DFT results

According to DFT (r2SCAN), Zn at the Σ7 (321)[-111] symmetric tilt grain boundary in fcc Cu (substituting for Cu 1.8 Å from the boundary plane, one solute atom per 0.96 nm²) (remark: this method missed its lab check) has a segregation energy relative to a substitutional site in bulk Cu (negative = favorable segregation) of -0.07 eV.